{"formula": "NiCr₄ (001)", "sg": "Fmmm", "case": "9.9 Å thick film", "xc": "hybrid DFT (HSE06)", "work function Φ [eV]": 5.02}